DFT results

## H-passivated Ge(100)-(2×1), each dimer atom bonded to one H, reaction Ge-H* + SiH2Cl2 → Ge-SiH2Cl* + HCl (ligand exchange on a hydrogen-ended surface), 1.28 nm² cell
transition-state theory on rev-vdW-DF2//r²SCAN+rVV10 results
remark: not checked against measurements
log10 r (r in s⁻¹ per free site), from the gas phase at 1 Torr and 100 °C: -15.2
log10 r (r in s⁻¹ per free site), from the gas phase at 1 Torr and 200 °C: -11.6
log10 r (r in s⁻¹ per free site), from the gas phase at 1 Torr and 300 °C: -9.1
log10 r (r in s⁻¹ per free site), from the gas phase at 1 Torr and 400 °C: -7.4
log10 of the rate constant in s⁻¹ from the adsorbed state at 100 °C: -7.0
log10 of the rate constant in s⁻¹ from the adsorbed state at 200 °C: -2.8

## zinc blende GaAs (F-43m), gallium antisite on the arsenic site, net spin 0 μB at charge 0 and 1 μB at charge -1
HISS results
remark: the spin is unsure; such values missed their lab check
vertical transition energy for radiative electron capture, initial charge state 0: 0.49 eV
vertical excitation energy from the defect level to the CBM, initial charge state -1: 1.42 eV
vertical emission energy for radiative hole capture at charge state -1: 0.30 eV
vertical absorption energy for exciting a valence band electron to the defect at charge 0: 1.23 eV

## a CuInP2S6-type monolayer of CuInP2Se6, at -2% biaxial strain, relaxed from a polar start, dipole pointing up
LDA results
remark: not checked against measurements; another form is lower than the polar one
VBM relative to the vacuum level above: -5.307 eV
E_CBM − E_vac (top side): -4.318 eV

## the reaction AlH(CH3)2* → Al(CH3)2* + H* on Al-terminated Al3Ti(110) precovered with 10.0 Cl per nm², 1.4 nm² cell
r²SCAN+rVV10//rev-vdW-DF2 results
remark: this method puts whole depositions too far uphill; the surface itself rearranges; an adsorbed state may be short-lived; the layer rearranges into a lower form than its reference; the layer has a lower arrangement that the search missed; may include a further rebuilding of the surface
ΔE_r (each adsorbed species calculated separately): -0.60 eV

## monoclinic ZrO2 (P21/c), vacancy–silicon complex (V_O–Si_Zr), charge -1, spin 1/2, on the O site with 3 Zr at a mean 2.09 Å, about C1 symmetry, nucleus: Si with 2 O at 1.69 to 1.72 Å and 1 Zr at 2.77 Å, part of the defect and with the most spin
DD-PBE0 on HSE06 geometries results
remark: the isotropic part lacks core polarization
Si-29 contact hyperfine constant: -689 MHz
²⁹Si anisotropic hyperfine parameter b (with A∥ = a + 2b): -59.4 MHz

## amorphous indium gallium zinc oxide with an atomic ratio of In:Ga:Zn = 4:1:1, In atom (neighbours O at 2.04, 2.06, 2.11, 2.22 and 2.23 Å; nearest metal Ga at 3.09 Å; 3.73 Å from the defect) at an O vacancy with one H 2.9 Å away (charge 0; as H on metal; the missing O was bonded to 3 In and 1 Zn; the metals nearest to the vacant site are In at 2.1 Å, In at 2.2 Å, Zn at 2.3 Å, In at 2.3 Å and In at 3.6 Å)
LAK on r²SCAN geometries results
remark: not checked against measurements; a learned potential made the glass; it may ionize in a larger cell; the isotropic part lacks core polarization; this form is never the stable one in HSE06
¹¹⁵In isotropic hyperfine coupling constant: 212 MHz
smallest-magnitude eigenvalue of the In-115 hyperfine matrix: 206 MHz
intermediate-magnitude principal value of the ¹¹⁵In hyperfine tensor: 207 MHz
¹¹⁵In hyperfine coupling tensor principal component (largest in magnitude): 223 MHz

## an O vacancy near the interface of ZrO2/SiO2 on Si(001), 2.3 Å into the amorphous SiO2 from interface 3, the second interface of SiO2 with ZrO2, at a site bonded to 2 Si
HSE06 results
remark: one site in one model; shallow levels aren't counted; includes a wider rearrangement of the stack
equilibrium charge state at E_F = E_VBM of Si: 2 e
equilibrium charge state at E_F = E_C in Si: 0.00 e

## C-for-Si substitution at the (111) twin boundary of MnP-structure NiSi, 2.63 solute atoms per nm²
r²SCAN + Landauer transport results
remark: this method missed its lab check on pure metals' clean boundaries; the functionals differ widely on the added resistance; may not be converged
Δγ_GB (specific resistance change from the clean GB): 0.12 fΩ m²
resistance–area product (RA): 1.67 fΩ m²
mean electron reflection probability: 50.5 %
Landauer conductance per unit area: 0.3027 ×10¹⁵ S/m²

## α-cristobalite SiO2(101) slab with single (Q3) silanols at a coverage of 4.9 nm⁻², O atom (in C5H5O3Ru; bonded to 2 O) of the adsorbed product of the step O-Ru(C5H5)* + O3 → O-Ru(C5H5O3)* (earlier: RuCp2 binds at O-H and loses Cp as CpH), coverage 0.61 per nm²
PBEsol ΔSCF on r²SCAN+rVV10 geometries results
remark: not checked against measurements; the product may have lower forms; less sure, as electrons probably drifted into a level that the hole pulls down
O 1s chemical shift relative to O with 2 O neighbors in gas-phase O3: -7.01 eV

## gas-phase protolysis MoH2Cp2 + HBr → MoHCp2Br + H2
transition-state theory with Eckart tunneling on PBE0-D3(BJ)//ωB97X-D3(BJ) results
remark: the same calculation in ωB97M-V missed its lab check on rates
log10 k at 100 °C (high-pressure limit, k in cm³ molecule⁻¹ s⁻¹): -24.6
log10 k at 200 °C (high-pressure limit, k in cm³ molecule⁻¹ s⁻¹): -22.1
log10 k at 300 °C (high-pressure limit, k in cm³ molecule⁻¹ s⁻¹): -20.4
log10 k at 400 °C (high-pressure limit, k in cm³ molecule⁻¹ s⁻¹): -19.2

## a-Al2O3 with a surface fluorine concentration of 7.2 at./nm², etch step HCl(g) → Cl (on 1 Al) + H (on 1 O), with the surface's O-Al and O-Al parted (HCl splitting its H-Cl bond, starting over Al and O), 1.11 nm² cell
RPBE//r²SCAN+rVV10 results
remark: not checked against measurements; one patch of a glass that a learned potential made; the surface is metastable, as it has a lower form
reactant adsorption energy (negative if bound): -0.27 eV

## one Hf atom on suspended single-layer h-BN with a 21.8° tilt GB made of 5-7 rings, N-N bonded
HSE06+rVV10 on r²SCAN+rVV10 geometries results
remark: not checked against measurements; the highest hop lies on one face, not in the crossing; assumes that the spin changes freely
through-plane migration barrier across the sheet from the deepest site: 4.02 eV

## Al3Ir (P63/mmc), suspended 0.56 nm diameter [10-10]-oriented nanowire, 12 atoms per repeat, as Al9Ir3
r2SCAN results
remark: partly reconstructed from the ideal cut
Fermi-level density of states D(E_F) after broadening (E_F lying in the energy gap): 0.213 states/(eV atom)

## amorphous In-Ga-Zn oxide (In:Ga:Zn = 1:1:2), Ga atom (bonded to 4 O; 3.02 Å from the defect) at interstitial H (charge -1; as H on metal; nearest metals Zn at 1.6 Å, Ga at 1.8 Å, Zn at 2.9 Å, Ga at 3.0 Å and Ga at 3.3 Å)
LAK on r²SCAN geometries results
remark: such values missed their lab check; a learned potential made the glass; usually not the lowest form at this charge; includes a lasting rearrangement of the glass
C_Q(⁷¹Ga): -11.9 MHz

## the reaction MoBr4* + H* → MoBr3* + HBr* on Si-terminated Mo5Si3(110)
RPBE//rev-vdW-DF2 results
remark: the path's real top is probably higher; only an estimate, as no saddle converged
E_TS − E_IS, with the reactants adsorbed separately as the initial state: 2.31 eV

## gas-phase dissociation Te(NHMe)(NEtMe)⁺ → Te(NEtMe) + NHMe⁺ (rearranged)
ωB97M-V//ωB97X-D3(BJ) results
remark: not checked against measurements; the ion is at best metastable
E_diss at 0 K: 0.83 eV

## amorphous indium gallium zinc oxide with an atomic ratio of In:Ga:Zn = 1:1:4, O atom (bonded to 2 In and 2 Zn; 3.41 Å from the defect) (the higher in shift of 2 such) at an O vacancy (charge +2; the missing O was bonded to 1 In, 1 Ga and 2 Zn; nearest metals Zn at 2.6 Å, In at 2.6 Å, Ga at 2.7 Å, Zn at 2.8 Å and Ga at 3.2 Å)
r2SCAN results
remark: not checked against measurements; a learned potential made the glass; without the cell's charged background, about 0.2 eV higher per unit of positive charge; with the core hole its sign may differ
initial-state O 1s core-level binding energy shift relative to the O average in the defect-free film: 0.14 eV
O 1s binding energy shift in the initial-state approximation, relative to the same atom without the defect: 0.12 eV

## clean AlN(10-10), reaction AlCl3(g) → AlCl2* + Cl* (dissociative adsorption; AlCl2 goes to the N atom and Cl to the Al atom) at two top atoms that face each other across a trough (bare Al and bare N), 1.23 nm² cell
HSE06-D3(BJ)//r²SCAN+rVV10 results
remark: r2SCAN+rVV10 missed its lab check on barriers
E_a (from the adsorbed state): 0.22 eV
barrier height measured from the separated reactants: -4.40 eV
activation energy of the backward reaction: 0.02 eV

## amorphous In-Ga-Zn oxide (In:Ga:Zn = 1:3:2), Ga atom (bonded to 5 O at 1.87 to 2.07 Å), defect-free, quenched sample 8
LAK on r²SCAN geometries results
remark: such values missed their lab check; a learned potential made the glass
C_Q(⁷¹Ga): 11.4 MHz

## coherent Ir(111)/Ru(0001) interface doped with Ti, substituting for Ir 1.1 Å from the interface plane, one solute atom per 0.77 nm², matched at 1:1 surface cells, rotated by 0°, Ru strained by 0.5% and 0.5%
r2SCAN results
remark: not checked against measurements; an idealized interface, with no sites tried inside the Ru
E_seg vs. substitutional solute in bulk Ir (E_seg < 0: segregation favored): 0.67 eV

## amorphous indium gallium zinc oxide with an atomic ratio of In:Ga:Zn = 5:1:6, O atom (neighbours Zn at 2.05 Å (which has 4 O), In at 2.15 Å (6 O), In at 2.20 Å (5 O), In at 2.31 Å (5 O); 3.27 Å from the defect) at an O vacancy holding one H (charge 0; as H on metal; the missing O was bonded to 1 In, 1 Ga and 2 Zn; nearest metals Ga at 1.6 Å, In at 2.0 Å, Zn at 2.6 Å, Zn at 2.7 Å and Zn at 2.7 Å)
LAK on r²SCAN geometries results
remark: a learned potential made the glass; it may ionize in a larger cell; this form is never the stable one in HSE06
s-like net spin within the atom's PAW radius: 0.006 electrons
p-projected spin density integrated over the atomic PAW sphere: 0.053 electrons

## single osmium atom on the (111) face of iridium
RPBE results
remark: the same calculation in r2SCAN+rVV10 missed its lab check on metal adatoms; functionals disagree on its spin
ΔE_ads from the free atom (negative = exothermic): -5.061 eV

## fluorine-terminated m-HfO2(001) with a bridging F density of 7.6 nm⁻², Si atom (in Cl3Si; bonded to 3 Cl, and to O of the surface) of reacted SiCl4 (split into Cl3Si (on Hf and O) and Cl (on Hf)), coverage 0.95 per nm²
r²SCAN on r²SCAN+rVV10 geometries results
remark: one of several forms of this termination; the surface is metastable, as it has a lower form; other products may be lower
ground-state partial charge on Si from Bader analysis: 2.98 e
final-state Bader charge of Si, including the core-hole charge: 2.59 e
Bader electron gain ΔN of the adsorbate in response to core ionization (overestimates the transferred charge): 0.30

## (11-20) face of alpha-AlF3, reaction AlI2* + F* → Al vacancy + AlFI2(g) at a top Al atom (originally bonded to 5 F), 1.39 nm² cell
ωB97M-V//r²SCAN+rVV10 results
remark: not checked against measurements; a state may be metastable
etch product desorption energy: 3.50 eV

## diamond cubic Si (Fd-3m), sodium–zinc complex (Na_i–Zn_Si), charge 0, spin 1/2, about Cs symmetry, nucleus: Si with 4 Si at 2.33 to 2.35 Å, 3.86 Å from the atom with the most spin
DD-PBE0 on HSE06 geometries results
remark: probably depends on the cell's size; the isotropic part lacks core polarization
Si-29 contact hyperfine constant: -5.08 MHz
²⁹Si anisotropic hyperfine parameter b (with A∥ = a + 2b): -3.83 MHz

## Cl migration (inward) at TaSi2(10-12) (Si termination), 1.0 Cl atoms/nm², from its most stable site on the surface to that up to 2.15 Å deep
rev-vdW-DF2 + harmonic transition-state theory results
remark: not checked against measurements; a host atom moved far off its site; the saddle leads to a state with a displaced host atom
log₁₀ rate constant (s⁻¹) at 200 °C: -60.0
log₁₀ rate constant (s⁻¹) at 300 °C: -47.3
log₁₀ rate constant (s⁻¹) at 400 °C: -38.5

## SiMe3Cl adsorbed on bare anatase TiO2(001), coverage 0.78 per nm², intact
r²SCAN+rVV10 results
remark: the real surface's reconstruction is left out; the surface is metastable, as it has a lower form; at best metastable, as a reacted form is lower in r2SCAN+rVV10
E_def,surf: 0.13 eV
E_def(adsorbate): 0.11 eV
interaction energy of the deformed adsorbate and surface: -0.99 eV
ΔE_c,nl on adsorption (nonlocal dispersion term): -0.36 eV

## the reaction TiCpCl3* → TiCpCl2* + Cl* on Si-terminated C54-TiSi2(111) precovered with 8.8 Cl per nm², 1.36 nm² cell
r²SCAN+rVV10//rev-vdW-DF2 results
remark: the same calculation in rev-vdW-DF2 missed its lab check on clean surfaces' barriers; the surface itself rearranges; the layer rearranges into a lower form than its reference; the layer has a lower arrangement that the search missed; counts from the reactant's rearranged layer; the top may be too high, as its layer is in a higher form than the reactant's; the search may have missed a lower arrangement of the layer; may include a further rebuilding of the surface; no saddle, and the path may rise further
maximum energy along the proposed reaction path, relative to the adsorbed reactant: 2.16 eV

## beta-Ga2O3 (C2/m), vacancy–titanium complex (V_Ga–Ti_Ga), charge +1, spin 1/2, on the Ga site with 4 O at a mean 1.84 Å and the Ga site with 4 O at a mean 1.84 Å, about C2 symmetry, nucleus: Ga with 6 O at 1.92 to 2.10 Å, 1.99 Å from the atom with the most spin, mean of 4 alike
r²SCAN on HSE06 geometries results
remark: the ground state is unsure; may be spin-contaminated; the isotropic part lacks core polarization; in a test radical the isotropic part was over 25% off the all-electron value
isotropic hf interaction constant a of ⁶⁹Ga: -86.0 MHz
Ga-69 dipolar hyperfine constant A_dip (A∥ = A_iso + 2A_dip): -0.88 MHz

## hydroxylated h-La2O3(0001) with 10.0 OH nm⁻², surface O atom (bonded to 2 La, and to Si of the adsorbate; 0.1 Å above the adsorbate-free surface's top heavy atom) beside reacted SiHCl3 (split into Cl2HSi (on O) and Cl (on La)), coverage 0.83 per nm²
r²SCAN on r²SCAN+rVV10 geometries results
remark: one of several forms of this termination; the surface is metastable, as it has a lower form; other products may be lower
ground-state partial charge on O from Bader analysis: -1.55 e

## (100) surface of β-ZrF4 with one ZrF4 unit added, reaction Zr(NMe2)3* + F* + Ga(NMe2)3(g) → Zr(NMe2)4* + GaF(NMe2)2(g) at the added Zr atom (originally bonded to 6 F), 1.54 nm² cell
r²SCAN+rVV10 results
remark: not checked against measurements; a state may be metastable
reaction energy ΔE for taking up the ligand: 0.98 eV

## bare Ni(111), surface Ni atom (bonded to 9 Ni, and to Mo of the adsorbate; 0.2 Å below the adsorbate-free surface's top heavy atom) beside the adsorbed product of the step MoCl5 → MoCl4* + Cl*, coverage 1.20 per nm²
r²SCAN+rVV10 results
remark: the product may have lower forms
lower end of the Ni–Ni bond-length range: 2.31 Å
Ni-Ni bond length (max): 2.49 Å
bond length between surface Ni and adsorbate Mo: 2.27 Å